silver aluminate (AgAlO2) in P63/mmc was studied in r2SCAN meta-GGA, where its largest eigenvalue of κ_lat (r2SCAN, phonon BTE, T = 300 K) equals 44.91 W/m-K and its bulk-normalised phonon thermal conductivity κ_ph/κ_ph,bulk at grain size d = 50 nm and T = 300 K (r2SCAN) equals 50.2 %. Within r2SCAN meta-GGA, Cd3Se4Zn in P-43m is found to have a largest eigenvalue of κ_lat (r2SCAN, phonon BTE, T = 300 K) of 5.72 W/m-K.